First-principles data

HSE06 on r²SCAN geometries gives an In atom (neighbours O at 2.02, 2.05 and 2.07 Å; nearest metal Zn at 3.10 Å; 1.91 Å from the defect) with the most spin in its sphere at an O vacancy (charge +1; the missing O was bonded to 1 In and 2 Zn; nearest metals Zn at 1.8 Å, In at 1.9 Å, Zn at 1.9 Å, Zn at 2.9 Å and In at 3.0 Å) in non-crystalline In–Ga–Zn oxide with [In]:[Ga]:[Zn] = 1:1:4 (remark: a learned potential made the glass; this form is never the stable one in HSE06) a s-projected atomic spin population (PAW sphere) of 0.048 electrons, a n_p↑ − n_p↓ within the atomic PAW sphere of 0.062 electrons and a l = 2 spin population in the atom's PAW augmentation sphere of 0.010 electrons.
r2SCAN predicts that an O atom (neighbours Ga at 1.83 Å (which has 4 O), Ga at 1.84 Å (3 O), Zn at 1.95 Å (4 O); 2.42 Å from the defect) at an O vacancy (charge +1; the missing O was bonded to 2 In and 1 Ga; nearest metals Ga at 1.8 Å, In at 2.5 Å, In at 2.5 Å, Zn at 2.9 Å and Ga at 3.0 Å) in amorphous In-Ga-Zn oxide (In:Ga:Zn = 2:3:1) (remark: a learned potential made the glass; it may ionize in a larger cell; this form is never the stable one in HSE06) has a s-projected atomic spin population (PAW sphere) of 0.011 electrons and a n_p↑ − n_p↓ within the atomic PAW sphere of 0.044 electrons.
HSE06 on r²SCAN geometries gives a Zn atom (neighbours O at 1.83, 1.91 and 2.08 Å; nearest metal Ga at 2.68 Å; 2.15 Å from the defect) at an O vacancy (charge +1; the missing O was bonded to 2 Ga and 2 Zn; nearest metals Ga at 1.7 Å, Zn at 2.1 Å, Zn at 2.3 Å, Ga at 2.6 Å and Zn at 3.5 Å) in amorphous InGaZnO4 of low density (5.24 g/cm³) (remark: a learned potential made the glass; the structure isn't a minimum in HSE06; this form is never the stable one in HSE06) a s-projected atomic spin population (PAW sphere) of 0.009 electrons, a n_p↑ − n_p↓ within the atomic PAW sphere of 0.020 electrons and a l = 2 spin population in the atom's PAW augmentation sphere of 0.010 electrons.
r2SCAN gives a Zn atom (neighbours O at 1.90, 1.98 and 1.99 Å; H at 1.80 Å; nearest metal Zn at 2.70 Å; 1.8 Å from the defect) at an O vacancy holding one H (charge 0; as H on metal; the missing O was bonded to 1 In, 1 Ga and 1 Zn; nearest metals Zn at 2.0 Å, Ga at 2.2 Å, In at 2.2 Å, Ga at 3.0 Å and Zn at 3.5 Å) in non-crystalline In–Ga–Zn oxide with [In]:[Ga]:[Zn] = 2:1:1 (remark: a learned potential made the glass; the structure isn't a minimum in HSE06; it may ionize in a larger cell; this form is never the stable one in HSE06) a s-projected atomic spin population (PAW sphere) of 0.007 electrons, a n_p↑ − n_p↓ within the atomic PAW sphere of 0.014 electrons and a l = 2 spin population in the atom's PAW augmentation sphere of 0.005 electrons.
r2SCAN gives an H atom (neighbours Zn at 1.60 Å (which has 3 O), Zn at 1.69 Å (4 O); nearest O at 2.27 and 2.57 Å) at an O vacancy holding one H (charge 0; as H on metal; the missing O was bonded to 2 In and 2 Zn; nearest metals In at 1.8 Å, In at 2.0 Å, In at 2.5 Å, Zn at 2.5 Å and Zn at 2.8 Å) in non-crystalline In–Ga–Zn oxide with [In]:[Ga]:[Zn] = 5:1:6 (remark: a learned potential made the glass; it may ionize in a larger cell; this form is never the stable one in HSE06) a s-projected atomic spin population (PAW sphere) of 0.018 electrons.
HSE06 on r²SCAN geometries gives an O atom (neighbours Ga at 1.85 Å (which has 4 O), Zn at 1.89 Å (4 O), In at 2.16 Å (4 O); 2.81 Å from the defect) at an O vacancy (charge +1; the missing O was bonded to 2 In and 2 Zn; nearest metals In at 2.0 Å, Zn at 2.1 Å, Zn at 2.3 Å, In at 2.8 Å and Zn at 3.2 Å) in non-crystalline In–Ga–Zn oxide with [In]:[Ga]:[Zn] = 1:3:2 (remark: a learned potential made the glass; this form is never the stable one in HSE06) a s-projected atomic spin population (PAW sphere) of 0.013 electrons and a n_p↑ − n_p↓ within the atomic PAW sphere of 0.057 electrons.
HSE06 on r²SCAN geometries predicts that an O atom (neighbours Ga at 1.85 Å (which has 4 O), Ga at 1.88 Å (4 O), Ga at 1.92 Å (4 O); 3.63 Å from the defect) at an O vacancy holding one H (charge 0; as H on metal; the missing O was bonded to 3 Ga; nearest metals Ga at 1.7 Å, Ga at 1.9 Å, Ga at 2.1 Å, Ga at 2.8 Å and Ga at 3.1 Å) in amorphous Ga2O3 (remark: a learned potential made the glass; this form is never the stable one in HSE06) has a s-projected atomic spin population (PAW sphere) of 0.013 electrons and a n_p↑ − n_p↓ within the atomic PAW sphere of 0.051 electrons.
HSE06 on r²SCAN geometries gives an H atom (neighbours Zn at 1.80 Å (which has 3 O), Zn at 1.83 Å (4 O); nearest O at 2.32 and 2.42 Å) with the most spin in its sphere at interstitial H (charge 0; as H on metal; nearest metals Zn at 1.8 Å, Zn at 1.8 Å, Ga at 2.5 Å, Zn at 2.9 Å and Zn at 3.0 Å) in non-crystalline In–Ga–Zn oxide with [In]:[Ga]:[Zn] = 1:1:2 (remark: a learned potential made the glass; the structure isn't a minimum in HSE06; this form is never the stable one in HSE06) a s-projected atomic spin population (PAW sphere) of 0.236 electrons.
r2SCAN predicts that an O atom (neighbours Zn at 1.86 Å (which has 4 O), Zn at 1.89 Å (3 O), Zn at 1.90 Å (4 O); 2.72 Å from the defect) at an O vacancy holding one H (charge 0; as H on metal; the missing O was bonded to 4 Zn; nearest metals Zn at 2.0 Å, Zn at 2.0 Å, Zn at 2.0 Å, Zn at 2.2 Å and Zn at 3.2 Å) in non-crystalline In–Ga–Zn oxide with [In]:[Ga]:[Zn] = 1:3:6 (remark: a learned potential made the glass; it may ionize in a larger cell; this form is never the stable one in HSE06) has a s-projected atomic spin population (PAW sphere) of 0.004 electrons and a n_p↑ − n_p↓ within the atomic PAW sphere of 0.045 electrons.
HSE06 on r²SCAN geometries predicts that a Ga atom (neighbours O at 1.83, 1.88, 1.89 and 1.90 Å; nearest metal Zn at 2.94 Å; 2.71 Å from the defect) at interstitial H (charge 0; as H on metal; nearest metals Zn at 1.7 Å, Ga at 2.1 Å, Ga at 2.6 Å, Ga at 2.7 Å and Ga at 3.1 Å) in non-crystalline In–Ga–Zn oxide with [In]:[Ga]:[Zn] = 1:4:1 (remark: a learned potential made the glass; this form is never the stable one in HSE06) has a s-projected atomic spin population (PAW sphere) of -0.001 electrons, a n_p↑ − n_p↓ within the atomic PAW sphere of -0.002 electrons and a l = 2 spin population in the atom's PAW augmentation sphere of 0.000 electrons.
r2SCAN gives an O atom (neighbours Ga at 1.88 Å (which has 4 O), Ga at 1.89 Å (3 O), Ga at 1.92 Å (4 O); 3.13 Å from the defect) at an O vacancy (charge +1; the missing O was bonded to 3 Ga; nearest metals Ga at 1.8 Å, Ga at 1.8 Å, Ga at 2.6 Å, Ga at 3.5 Å and Ga at 3.5 Å) in amorphous Ga-Zn mixed oxide with a molar Ga-to-Zn ratio of 2:1 (remark: a learned potential made the glass; this form is never the stable one in HSE06) a s-projected atomic spin population (PAW sphere) of 0.006 electrons and a n_p↑ − n_p↓ within the atomic PAW sphere of 0.058 electrons.
LAK on r²SCAN geometries predicts that an O atom (neighbours Ga at 1.81 Å (which has 3 O), Zn at 1.88 Å (4 O), Zn at 1.93 Å (5 O); 2.7 Å from the defect) at an O vacancy holding one H (charge 0; as H on metal; the missing O was bonded to 2 Ga and 1 Zn; nearest metals Zn at 1.8 Å, Ga at 1.9 Å, Zn at 2.5 Å, Ga at 2.8 Å and Ga at 3.3 Å) in amorphous Ga-Zn oxide (Ga:Zn = 1:1) (remark: a learned potential made the glass; this form is never the stable one in HSE06) has a s-projected atomic spin population (PAW sphere) of 0.006 electrons and a n_p↑ − n_p↓ within the atomic PAW sphere of 0.057 electrons.
r2SCAN gives a Zn atom (neighbours O at 1.91, 2.00, 2.10 and 2.11 Å; H at 1.80 Å; nearest metal In at 3.05 Å; 1.8 Å from the defect) at interstitial H (charge 0; as H on metal; nearest metals Zn at 1.7 Å, Zn at 1.8 Å, Zn at 2.5 Å, Zn at 3.1 Å and In at 3.3 Å) in amorphous In-Zn oxide (In:Zn = 1:2) (remark: a learned potential made the glass; the structure isn't a minimum in HSE06; this form is never the stable one in HSE06) a s-projected atomic spin population (PAW sphere) of -0.008 electrons, a n_p↑ − n_p↓ within the atomic PAW sphere of -0.006 electrons and a l = 2 spin population in the atom's PAW augmentation sphere of 0.064 electrons.
LAK on r²SCAN geometries predicts that an O atom (neighbours Ga at 1.80 Å (which has 4 O), Ga at 2.08 Å (5 O), In at 2.14 Å (4 O); 3.62 Å from the defect) at an O vacancy holding one H (charge 0; as H on metal; the missing O was bonded to 2 In and 1 Ga; nearest metals Ga at 1.8 Å, In at 2.3 Å, In at 2.6 Å, In at 3.7 Å and In at 3.7 Å) in amorphous In-Ga mixed oxide with a molar In-to-Ga ratio of 1:1 (remark: a learned potential made the glass; it may ionize in a larger cell; this form is never the stable one in HSE06) has a s-projected atomic spin population (PAW sphere) of 0.011 electrons and a n_p↑ − n_p↓ within the atomic PAW sphere of 0.075 electrons.
LAK on r²SCAN geometries predicts that an O atom (neighbours Zn at 1.96 Å (which has 4 O), Zn at 2.09 Å (4 O), In at 2.20 Å (6 O), In at 2.40 Å (6 O); H at 2.23 Å; 2.23 Å from the defect) at interstitial H (charge 0; as H on metal; nearest metals Zn at 1.7 Å, Zn at 1.9 Å, Zn at 2.5 Å, Zn at 3.1 Å and Zn at 3.1 Å) in amorphous In-Zn mixed oxide with a molar In-to-Zn ratio of 1:1 (remark: a learned potential made the glass; the structure isn't a minimum in HSE06; this form is never the stable one in HSE06) has a s-projected atomic spin population (PAW sphere) of 0.007 electrons and a n_p↑ − n_p↓ within the atomic PAW sphere of 0.120 electrons.
r2SCAN gives an H atom (neighbours Zn at 1.67 Å (which has 4 O), Zn at 1.74 Å (3 O); nearest O at 2.39 and 2.40 Å) with the most spin in its sphere at interstitial H (charge 0; as H on metal; nearest metals Zn at 1.7 Å, Zn at 1.7 Å, Zn at 2.4 Å, Zn at 2.5 Å and Zn at 2.9 Å) in amorphous In-Zn mixed oxide with a molar In-to-Zn ratio of 1:5 (remark: a learned potential made the glass; the structure isn't a minimum in HSE06; this form is never the stable one in HSE06) a s-projected atomic spin population (PAW sphere) of 0.162 electrons.
r2SCAN gives a Zn atom (neighbours O at 1.96, 1.99, 2.04 and 2.11 Å; nearest metal Ga at 2.96 Å; 4.58 Å from the defect) at an O vacancy (charge +1; the missing O was bonded to 1 In and 2 Ga; nearest metals Ga at 1.8 Å, Ga at 2.3 Å, In at 3.3 Å, In at 3.3 Å and Ga at 3.5 Å) in amorphous In-Ga-Zn oxide (In:Ga:Zn = 1:2:1) (remark: a learned potential made the glass; this form is never the stable one in HSE06) a s-projected atomic spin population (PAW sphere) of 0.002 electrons, a n_p↑ − n_p↓ within the atomic PAW sphere of 0.001 electrons and a l = 2 spin population in the atom's PAW augmentation sphere of 0.001 electrons.
LAK on r²SCAN geometries predicts that an In atom (neighbours O at 2.09, 2.14, 2.14, 2.14 and 2.15 Å; nearest metal In at 3.13 Å; 5.09 Å from the defect) at an O vacancy (charge +1; the missing O was bonded to 3 In; nearest metals In at 1.9 Å, In at 2.0 Å, In at 2.1 Å, In at 3.5 Å and In at 3.8 Å) in amorphous In-Zn mixed oxide with a molar In-to-Zn ratio of 5:1 (remark: a learned potential made the glass; it may ionize in a larger cell; this form is never the stable one in HSE06) has a s-projected atomic spin population (PAW sphere) of 0.004 electrons, a n_p↑ − n_p↓ within the atomic PAW sphere of 0.001 electrons and a l = 2 spin population in the atom's PAW augmentation sphere of 0.000 electrons.
LAK on r²SCAN geometries predicts that a Zn atom (neighbours O at 1.92, 1.95, 2.01 and 2.10 Å; H at 1.74 Å; nearest metal Zn at 2.64 Å; 1.74 Å from the defect) at interstitial H (charge 0; as H on metal; nearest metals Zn at 1.6 Å, Zn at 1.7 Å, Zn at 1.9 Å, Zn at 3.2 Å and Zn at 3.2 Å) in non-crystalline In–Ga–Zn oxide with [In]:[Ga]:[Zn] = 2:1:3 (remark: a learned potential made the glass; the structure isn't a minimum in HSE06; this form is never the stable one in HSE06) has a s-projected atomic spin population (PAW sphere) of -0.010 electrons, a n_p↑ − n_p↓ within the atomic PAW sphere of -0.010 electrons and a l = 2 spin population in the atom's PAW augmentation sphere of 0.077 electrons.
LAK on r²SCAN geometries gives an In atom (neighbours O at 2.08, 2.10, 2.11, 2.11 and 2.32 Å; nearest metal Ga at 3.02 Å; 2.17 Å from the defect) at an O vacancy (charge +1; the missing O was bonded to 4 In; nearest metals In at 2.2 Å, In at 2.3 Å, In at 2.3 Å, Ga at 3.3 Å and Ga at 3.6 Å) in amorphous In-Ga oxide (In:Ga = 1:2) (remark: a learned potential made the glass; it may ionize in a larger cell; this form is never the stable one in HSE06) a s-projected atomic spin population (PAW sphere) of 0.011 electrons, a n_p↑ − n_p↓ within the atomic PAW sphere of 0.001 electrons and a l = 2 spin population in the atom's PAW augmentation sphere of 0.001 electrons.
HSE06 on r²SCAN geometries gives an H atom (neighbours Zn at 1.72 Å (which has 4 O), In at 2.30 Å (6 O); nearest O at 2.40 and 2.52 Å) with the most spin in its sphere at interstitial H (charge 0; as H on metal; nearest metals Zn at 1.7 Å, In at 2.3 Å, Zn at 2.4 Å, Zn at 2.6 Å and In at 3.2 Å) in amorphous In-Zn mixed oxide with a molar In-to-Zn ratio of 2:1 (remark: a learned potential made the glass; the structure isn't a minimum in HSE06; this form is never the stable one in HSE06) a s-projected atomic spin population (PAW sphere) of 0.240 electrons.